Computed values

[DFT-r2SCAN] InRbTe₂(101) surface (I4/mcm), 11.3 Å film: electron affinity χ = 3.2 eV
[optB88-vdW] Cu₂SrSb₂ (P4/nmm), neutral Sb vacancy (4-fold site), 30-atom cell: DOS near EF (about ±0.4 eV) = 0.284 states/eV per atom
[DFT-PBEsol] zirconium carbide (ZrC), slab cut parallel to the (001) plane, about 12 Å thick, with Ti for the outermost Zr: work function = 4.9 eV
[DFT-PBE] WC-type vanadium nitride(112̄0) surface (P6̄m2), 4.1 Å film: nearest-neighbor distance averaged over all atoms = 1.954 angstrom, slab thickness d between the centres of the outermost atoms = 2.588 angstrom, smallest interatomic separation = 1.907 angstrom
[rSCAN] lithium hafnate (Li₂HfO₃) (C2/c), (010) surface, 8.9 Å film: ionisation energy = 5.8 eV
[DFT (LDA)] IrWO₄ (P4̄2₁m) (remark: doubtful: it includes the strain energy of another functional's geometry): enthalpy of formation = -1.7 eV per atom
[WC] Hf3Si3N8 (R3), neutral N vacancy (next to 1 Si), 28-atom cell: calculated width of the largest electronic gap close to EF = 1.588 eV, calculated E_LUMO − E_HOMO = 0.361 eV
[optB86b-vdW] CdPbTe₂(112̄0) surface (R3̄m), 4.4 Å film (remark: doubtful: it includes the strain energy of another functional's geometry): surface formation energy = 0.3 J m-2
[DFT-PBEsol] VRuO₄(010) surface (P2₁/c), 9.5 Å film: work function = 5.4 eV
[rev-vdW-DF2] MoSeTe (P63mc), sheet, 3 layers (remark: doubtful: the gap is so narrow that the bands may be inverted): harmonic mean of the directional hole effective masses = 1.714 m_e
[PBE+D3(BJ)] rhombohedral antimony triiodide (R3̄), 2D sheet, 2 layers (remark: doubtful): harmonic mean of the directional hole effective masses = 1.906 m_e
[DFT (LDA)] CrMo₂TaN₄ (P6̄m2), neutral Ta vacancy, 32-atom cell (remark: doubtful: the average over energy may be far from the value at the Fermi level itself, and can even change the other way): DOS near EF (about ±0.4 eV) = 0.547 states/eV per atom